Compound & Symmetry & Method & Electronic density of states at the Fermi level N(EF) [per eV per atom] \\
\hline
Pd4Ag3 & I4/mmm & r2SCAN meta-GGA & 0.56 \\
triclinic KV2(P2O7)2 & P-1 & r2SCAN+U & 0.13 \\